First-principles data

[HSE06 (relaxed in HSE06)] O interstitial in an amorphous In-Ga mixed oxide (In:Ga = 1:2 by moles of metal), site-averaged value (remark: a learned potential made the glass; not checked against measurements, and a related check on crystals missed): charge-state transition level (0/−) under the CBM = 0.89 eV, charge-state transition level (−/2−) under the CBM = 1.62 eV, charge-state transition level (0/2−) referenced to the VBM = 1.68 eV, charge-state transition level (0/−) referenced to the VBM = 2.08 eV, charge-state transition level (−/2−) referenced to the VBM = 1.36 eV
[r2SCAN ΔSCF on r2SCAN+rVV10 geometries] clean RuO2(110), surface Ru atom (bonded to 5 O; 1.4 Å below the surface's top heavy atom; one of 6 alike): Ru 3d5/2 core-level shift with respect to the substrate line = -0.30 eV, initial-state component of the Ru 3d5/2 binding energy shift with respect to the substrate line = -0.28 eV, final-state (screening) contribution to the Ru 3d5/2 binding energy shift from the substrate line = -0.02 eV
[rev-vdW-DF2] Al(dmap)I2 adsorbed on Al-terminated θ-CuAl2(001), dmap: 1-dimethylamino-2-propoxide (remark: this method missed its lab check; some starts fell apart, so it may be short-lived): adsorption energy E_ads (negative = bound) = -2.15 eV, formation energy (against Al(s), CH4(g), H2O(g), NH3(g), HI(g) and H2(g)) = -1.37 eV
[r2SCAN on HSE06 geometries] wurtzite GaN in P63mc, Li on Ga's site, charge +1, spin 3/2, about Cs symmetry, nucleus: Ga with 4 N at 1.93 to 1.96 Å, 1.96 Å from the atom with the most spin, mean of 2 alike (remark: a lower, rearranged state exists; the ground state is unsure; the isotropic part lacks core polarization; in a test radical the isotropic part was over 25% off the all-electron value): isotropic hyperfine parameter a(⁶⁹Ga) = -34.6 MHz, dipolar hyperfine coupling T(⁶⁹Ga) (A∥ = A_iso + 2T) = 0.56 MHz